{"formula": "α-cristobalite SiO2 (101) with silanol number α_OH = 4.9 nm⁻² (single silanols)", "case": "C atom (in C3H8Si; bonded to 3 H and Si; one of 2 alike) of the adsorbed product of the step O-SiMe3* + H → O-SiMe2(CH2)* + H2 (earlier: SiMe3(NMe2) binds at O-H and loses NMe2 as HNMe2), coverage 0.61 per nm²", "xc": "PBEsol ΔSCF on r2SCAN+rVV10 geometries", "remark": "its lab check passed, but had no case like this; the product may have lower forms", "E_B(C 1s) (adsorbate-free surface E_vac = 0, calibrated to one experimental line) [eV]": 289.76}
{"formula": "InGaZnO4", "sg": "P2/m", "case": "vacancy of O next to a vacancy of Zn, with its cations ordered, on the O site with 2 Ga + 2 Zn neighbours at a mean 1.99 Å, net spin 0 μB at charge +2 and 1 μB at charge +1, in a metastable form at charge +1", "xc": "HISS", "remark": "one charge is never the lowest (negative U); this method missed its lab check", "trap level E_t − E_v (1+/2+) [eV]": 3.68, "trap depth E_c − E_t (1+/2+) [eV]": 0.36}
{"formula": "the reaction Mo(C2H5)Br3* → MoBr3* + C2H5* on Mo(110)", "xc": "RPBE//rev-vdW-DF2", "remark": "a lower path, on which other bonds change too, may exist; no saddle was found on the path; a reactant or product has no intact minimum; further bonds break past the saddle", "maximum energy along the proposed reaction path, relative to the adsorbed reactant [eV]": 0.56}
{"formula": "hydroxylated monoclinic HfO2(-111) with terminal and bridging OH densities of 2.3 and 2.3 nm⁻² respectively", "case": "band of the antisymmetric deformation of CH3 bonded to Si (4 modes per cell) at the reacting site after the step O-H* + SiMe2(NMe2)2 → O-SiMe2(NMe2)* + HNMe2, 1.3 nm² cell", "xc": "PBEsol", "remark": "not checked against measurements; the product may have lower forms; rough, from few k-points", "absolute IR intensity A per cell (E ∥ surface, both directions summed) [km/mol]": 17}
{"formula": "symmetric tilt grain boundary in hcp Ru with tilt axis [1-100] and grain boundary plane (11-21)", "xc": "r2SCAN", "remark": "this method missed its lab check", "grain boundary energy (γ_gb) [J/m2]": 0.995, "excess volume per unit area [Å]": 0.05}
{"formula": "dimerized Si(100) slab (2×1 reconstruction, one terminal H per dimer atom)", "case": "band of the C-C stretch of CH3 bonded to C (mixed with the wag of CH2 bonded to C and Si; one mode per cell) at the reacting site after the step Si-H* + Si(nPr)(OMe)3 → Si-Si(nPr)(OMe)2* + MeOH, 1.2 nm² cell", "xc": "r2SCAN+rVV10", "remark": "not checked against measurements; this method's intensities are noisy on Si and Ge, and weak ones by twofold or more; the product may have lower forms", "IR intensity per cell with the field normal to the surface [km/mol]": 0.1}